DFT results

| compound | symmetry | system | functional | remark | surface energy [J/m²] |
|---|---|---|---|---|---|
| Ag₂ClBr | Fmm2, No. 42 | (100) surface, film 5.6 angstroms in thickness | N12-SX | doubtful: it includes the strain energy of another functional's geometry | 0.1 |
| ZrNbSb | Pnma, No. 62 | (100) surface, film 3.7 angstroms in thickness | mBEEF | doubtful: it includes the strain energy of another functional's geometry | 1.9 |
| BeZnTe2 | I-42d | (110) surface, 8.3 Å film | TM | doubtful: it includes the strain energy of another functional's geometry | 0.4 |
| Y₃PtGa₃Sn₂ | P-62m, No. 189 | (10-10) surface, film 18.8 angstroms in thickness | optB88-vdW | doubtful: it includes the strain energy of another functional's geometry | 0.8 |
| Sr₂MgBi₂ | Cmc2₁, No. 36 | (110) surface, film 9.4 angstroms in thickness | optPBE-vdW | doubtful: it includes the strain energy of another functional's geometry | 0.8 |
| In₂Au₂Sn | P2₁/m, No. 11 | (010) surface, film 7.1 angstroms in thickness | DFT-PBEsol | - | 0.7 |
| Na₃BrI₂ | Immm, No. 71 | (001) surface, film 13.3 angstroms in thickness | MACE-MPA-0 (machine-learned potential) | - | 0.2 |
| KCO₂H | Cmcm, No. 63 | (100) surface, film 8.8 angstroms in thickness | DFT-PBEsol | - | 0.3 |
| HfRuFeGa | F-43m | (110) surface, 4.3 Å film | SOGGA | doubtful: it includes the strain energy of another functional's geometry | 2.2 |
| Co2Pd2Ni5 | C2/m | (100) surface, 15.4 Å film | EAM (force field) | - | 2.1 |
| KO₃Br | R3m, No. 160 | (11-20) surface, film 5.9 angstroms in thickness | DFT (LDA) | - | 0.3 |
| BaCdBiF | P4/nmm | (100) surface, 9.3 Å film | r2SCAN+D3(BJ) | - | 0.6 |
| CaAg₂In | P6₃/mmc, No. 194 | (10-10) surface, film 12.3 angstroms in thickness | DFT-r2SCAN | - | 1.0 |
| Rb₅H₃Cl₂ | C2/m, No. 12 | (010) surface, film 8.7 angstroms in thickness | HSE12s | doubtful: it includes the strain energy of another functional's geometry | 0.2 |
| Ti₃MoRh | Cmcm, No. 63 | (001) surface, film 8.8 angstroms in thickness | DFT-PBEsol | - | 2.3 |
| Sc₄PdGa₃ | P4/mmm, No. 123 | (110) surface, film 4.7 angstroms in thickness | DFT-PBEsol | - | 1.4 |
| Mg4TiPt5 | P4/mmm | (110) surface, 4.1 Å film | PET-OMAD-S (machine-learned potential) | - | 1.5 |
| LiAlSe2 | I-42d | (110) surface, 6.2 Å film | DFT (LDA) | - | 0.6 |
| CrB-type ScGa | - | (100) surface, film 11.9 angstroms in thickness | DFT (LDA) | doubtful: it includes the strain energy of another functional's geometry | 1.7 |
| PbCd₂STe₂ | P3m1, No. 156 | (11-20) surface, film 7.0 angstroms in thickness | DFT-HSE06 | - | 0.2 |
| BaZrPd₂Sb₂ | P-3m1, No. 164 | (10-10) surface, film 11.8 angstroms in thickness | DFT-r2SCAN | - | 1.0 |
| Zr₆N₂O | Pnnm, No. 58 | (001) surface, film 9.7 angstroms in thickness | DFT-HSE06 | doubtful: it includes the strain energy of another functional's geometry | 2.3 |
| RhSb | Pnma, No. 62 | (001) surface, film 6.3 angstroms in thickness | r2SCAN+SOC | doubtful: it includes the strain energy of another functional's geometry | 1.0 |
| YbPb₃ | Pm-3m, No. 221 | (111) surface, film 5.6 angstroms in thickness | DFT-r2SCAN | - | 0.5 |